Calculations on orthorhombic SrYMg4Pt2 in Amm2 (+2% uniaxial strain along [100]) with r2SCAN+SOC yield a density of states within about 0.2 eV of the Fermi level of 0.522 states/eV per atom.

Calculations on tetragonal MnPtAg2 in P4/mmm (at 2.5 GPa) with PBEsol yield a density of states within about 0.2 eV of the Fermi level of 0.374 states/eV per atom, a mean Fermi velocity of 5.083 10⁵ m/s, a spin polarisation near the Fermi level of -39.53 % and a largest spin moment on one atom of 4.158 μB.

Calculations on monoclinic Cu2CdSnSeTe3 in Cm with LDA yield a density of states within about 0.2 eV of the Fermi level of 0.078 states/eV per atom.

Calculations on Pt2Si in I4/mmm (+2% uniaxial strain along [110]) with r²SCAN yield a density of states within about 0.2 eV of the Fermi level of 0.301 states/eV per atom, a mean Fermi velocity of 9.010 10⁵ m/s, an energy relative to the unstrained cell of 6.451 meV/atom and a uniaxial stress, positive in tension of 6.147 GPa.

With HSE06, we obtain for ZrTaTi6 in Amm2 a density of states within about 0.2 eV of the Fermi level of 0.612 states/eV per atom.

With PBEsol+D3(BJ), we obtain for tetragonal AgCu2BiSe4 in I-42m a density of states within about 0.2 eV of the Fermi level of 0.598 states/eV per atom.

Calculations on tetragonal V5MnSi2 in P-4m2 (-0.75% uniaxial strain along [001]) with mBEEF yield a density of states within about 0.2 eV of the Fermi level of 0.634 states/eV per atom.

With HSE06, we obtain for cubic PtAg3 in Pm-3m (at 8 GPa) (remark: doubtful: the k-mesh, or the interpolation on it, may be too coarse) a density of states within about 0.2 eV of the Fermi level of 0.263 states/eV per atom and a mean Fermi velocity of 10.99 10⁵ m/s.

Calculations on tetragonal Ta5W4Mo in P4/mmm (+1.5% uniaxial strain along [110]) with WC yield a density of states within about 0.2 eV of the Fermi level of 0.689 states/eV per atom.

Calculations on trigonal Ti6O in P-31m with PBEsol+U yield a density of states within about 0.2 eV of the Fermi level of 0.675 states/eV per atom.

With AM05, we obtain for SrCuSe2 in Cmcm (+1.2% biaxial strain in the (001) plane) a density of states within about 0.2 eV of the Fermi level of 0.144 states/eV per atom.

Calculations on monoclinic Rh2Pt5 in C2/m (-1% uniaxial strain along [100]) with LDA (VWN) yield a density of states within about 0.2 eV of the Fermi level of 1.850 states/eV per atom.

Calculations on cubic W3Pt in Pm-3n (+2% biaxial strain in the (001) plane) with LDA yield a density of states within about 0.2 eV of the Fermi level of 0.946 states/eV per atom.

Calculations on cubic CrAu3 in Pm-3m with LDA yield a density of states within about 0.2 eV of the Fermi level of 0.529 states/eV per atom, a mean Fermi velocity of 4.484 10⁵ m/s, a spin polarisation near the Fermi level of 3.89 %, a shear modulus (Hill average) of 25.34 GPa, a Young's modulus (Hill average) of 72.52 GPa and an elastic constant C11 of 194.2 GPa.

Calculations on CaYZn2Ga2 in P-3m1 (+2% biaxial strain in the (0001) plane) with r²SCAN yield a density of states within about 0.2 eV of the Fermi level of 0.363 states/eV per atom, an energy relative to the unstrained cell of 7.172 meV/atom and a mean in-plane stress, positive in tension of 2.707 GPa.

With r²SCAN, we obtain for tetragonal Mn3Au4In in I4/mmm (remark: not the ground state) a density of states within about 0.2 eV of the Fermi level of 0.377 states/eV per atom, a spin polarisation near the Fermi level of -29.26 % and a largest spin moment on one atom of 4.184 μB.

With r2SCAN+SOC, we obtain for Ti5In in Cmmm a density of states within about 0.2 eV of the Fermi level of 1.229 states/eV per atom.

Calculations on hexagonal Hf6PdGa2 in P-62m with WC yield a density of states within about 0.2 eV of the Fermi level of 0.936 states/eV per atom.

With rMS-RPBEl, we obtain for trigonal Pt2PdCo3 in P3m1 a density of states within about 0.2 eV of the Fermi level of 0.876 states/eV per atom, a spin polarisation near the Fermi level of -58.90 % and a largest spin moment on one atom of 2.031 μB.

With r²SCAN, we obtain for Si4GeSn3 in P3m1 a density of states within about 0.2 eV of the Fermi level of 0.017 states/eV per atom.

With BEEF-vdW, we obtain for tetragonal MnNi5Fe2 in I4/mmm a density of states within about 0.2 eV of the Fermi level of 0.700 states/eV per atom, a spin polarisation near the Fermi level of -31.67 % and a largest spin moment on one atom of 3.258 μB.

With LDA, we obtain for tetragonal Au4Cu3Hg in I4/mmm (on the lattice of Au4Cu3Zn) a density of states within about 0.2 eV of the Fermi level of 0.285 states/eV per atom.

Calculations on Ga3AlPSb3 in R3m (+1% biaxial strain in the (0001) plane, other dimensions held) with MS-B86bl yield a density of states within about 0.2 eV of the Fermi level of 0.037 states/eV per atom.

Calculations on 2H-niobium disulfide with LDA yield a density of states within about 0.2 eV of the Fermi level of 0.908 states/eV per atom.

With LDA, we obtain for cubic CrPt7 in Fm-3m a density of states within about 0.2 eV of the Fermi level of 1.550 states/eV per atom and a largest spin moment on one atom of 2.691 μB.

Calculations on trigonal Ti3SeTe5 in P3m1 (+1.5% shear strain between [1-100] and [11-20]) with r2SCAN+D3(BJ) yield a density of states within about 0.2 eV of the Fermi level of 0.404 states/eV per atom, an energy relative to the unstrained cell of 0.566 meV/atom and a shear stress of 0.489 GPa.

With r²SCAN, we obtain for rhombohedral Hf3In2 in R-3m (at 1 GPa) a density of states within about 0.2 eV of the Fermi level of 0.875 states/eV per atom.

With PBEsol, we obtain for InBi in P4/nmm (-1% uniaxial strain along [110]) (remark: doubtful: it relaxed to a cell whose proportions differ from the given one's by over 8%) a density of states within about 0.2 eV of the Fermi level of 0.266 states/eV per atom, a mean Fermi velocity of 6.663 10⁵ m/s, an energy relative to the unstrained cell of 0.631 meV/atom and a uniaxial stress, positive in tension of -0.584 GPa.

With HSE06, we obtain for tetragonal HfCrN in P4/nmm (+2% uniaxial strain along [001], other dimensions held) a density of states within about 0.2 eV of the Fermi level of 0.310 states/eV per atom, an energy relative to the unstrained cell of 6.337 meV/atom and a uniaxial stress, positive in tension of 8.174 GPa.

With HSE06, we obtain for cubic Sc3GeN in Pm-3m (at 6 GPa) a density of states within about 0.2 eV of the Fermi level of 0.435 states/eV per atom.

With rev-vdW-DF2, we obtain for trigonal TiPt2SSe5 in P3m1 (+3% biaxial strain in the (0001) plane, other dimensions held) a density of states within about 0.2 eV of the Fermi level of 0.283 states/eV per atom, an energy relative to the unstrained cell of 20.49 meV/atom and a mean in-plane stress, positive in tension of 5.030 GPa.

Calculations on tetragonal Pt2In in I4/mmm (at 15 GPa) with PBEsol yield a density of states within about 0.2 eV of the Fermi level of 0.387 states/eV per atom, a mean Fermi velocity of 7.771 10⁵ m/s and an enthalpy relative to the P63/mmc structure of 46.26 meV/atom.